Calculated properties

* AlN, Li–Zn defect pair (LiAl–ZnAl), charge 0, spin 3/2, about Cs symmetry, nucleus: N with 3 Al at 1.89 to 1.92 Å and 1 Li at 2.13 Å, with the most spin, mean of 2 alike: hybrid DFT (HSE06) principal ¹⁴N hyperfine value (smallest in size) -5.16 MHz, principal ¹⁴N hyperfine value (middle in size) -5.24 MHz, principal ¹⁴N hyperfine value (largest in size) 29.5 MHz, core-polarization part of the isotropic ¹⁴N hyperfine coupling -11.4 MHz